DFT results

Task: estimate the r2SCAN result for YFeB14 (space group Imma).
Answer: B–B nearest-neighbor distance 1.73 Å, d_NN(Fe–B) 2.13 Å and d_NN(Y–B) 2.48 Å

Task: estimate the r2SCAN+U result for TlVCl2F (space group P4/mmm).
Answer: absolute value of the spin moment μ_S at the V site (SOC included) 2.21 μ_B

Q: What does r2SCAN+U+rVV10 give for FeMnKCl6 (space group P312)?
A: The effective mass of electrons in the (001) plane is 23 m0 and the electron effective mass along [001] is 45 m0.

Q: What does r2SCAN+rVV10 give for SrAgVTe3 (space group P21/m)?
A: The Ag 4d PDOS at E_F (states/eV/Ag atom) is 0.086, the Sr 4d PDOS at E_F (states/eV/Sr atom) is 0.11, the V 3d PDOS at E_F (states/eV/V atom) is 1.86, the Te 5s PDOS at E_F (states/eV/Te atom) is 0.006 and the Te 5p PDOS at E_F (states/eV/Te atom) is 0.38.

Task: estimate the r2SCAN result for 197Au Mössbauer spectroscopy of AlZnAuPd (space group F-43m).
Answer: Au quadrupole splitting 0.00 mm/s

Task: estimate the r2SCAN result for PdCaAs2 (space group Cmcm).
Answer: absorptive part ε_2 of the interband dielectric function averaged from 800 to 2500 nm 11

Task: estimate the r2SCAN result for LaAlO3 (LAO) (space group I4/mcm).
Answer: number of electrons in occupied 2p states per O atom 5.0 and occupied O 2p band center relative to the valence band maximum -2.18 eV

Q: What does r2SCAN+U+rVV10 give for Mn2GeCl6 (space group C2/m)?
A: The effective electron mass at 7° to the [101] direction is 1.5 m0, the electron effective mass m_e* along the b direction is 2.4 m0 and the effective electron mass at 9° to the [10−1] direction is 9.8 m0.

Task: estimate the r2SCAN result for Ga2Cu5Mg (space group P4/mmm).
Answer: Cu 3d PDOS at E_F (states/eV/Cu atom) 0.087, Ga 4s PDOS at E_F (states/eV/Ga atom) 0.070 and Ga 4p PDOS at E_F (states/eV/Ga atom) 0.43

Q: What does r2SCAN+U give for SrCe3V4O16 (space group P-4m2)?
A: The magnetization is 0.067 T and the Fermi-level spin polarization is 100 %.

Task: estimate the r2SCAN shifted to the HSE06 gap result for Sr2GeO4 (strontium orthogermanate) (space group I4/mmm).
Answer: ordinary index n_o at 589 nm (E ⊥ c) 1.90 and index of refraction along c at a wavelength of 589 nm 1.92

Task: estimate the r2SCAN result for Sc2MnPdC (space group P4/mmm).
Answer: absorptive part ε_2 of the interband dielectric function averaged from 800 to 2500 nm 26

Q: What does r2SCAN give for Mo14TaHf (space group Cmmm)?
A: The bare conduction-electron plasma energy E_p is 7.03 eV, the lowest principal unscreened plasma frequency is 6.69 eV, the lowest volume plasmon energy E_p is 11.12 eV, the localised surface plasmon Q factor (−ε_1/ε_2) for 633 nm light is 0.05, the total solar absorptance of an opaque surface is 34 % and the luminous transmittance T_lum for a 10 nm thin film is 14 %.

Task: estimate the r2SCAN result for RhNi4Ti (space group F-43m).
Answer: DOS at E_F 0.89 per eV per atom

Task: estimate the r2SCAN result for AlVZr2N (space group P4/mmm).
Answer: ε_2 at 0.5 eV excluding the intraband (Drude) term 25, ε_2 at 0.75 eV excluding the intraband (Drude) term 27, ε_2 at 1 eV excluding the intraband (Drude) term 29, ε_2 at 1.25 eV excluding the intraband (Drude) term 26, ε_2 at 1.5 eV excluding the intraband (Drude) term 22 and ε_2 at 2 eV excluding the intraband (Drude) term 21

Q: What does r2SCAN give for CaY2MgAu4 (space group R-3m)?
A: The ε_2 at 3 eV excluding the intraband (Drude) term is 8.0 and the ε_2 at 5 eV excluding the intraband (Drude) term is 5.6.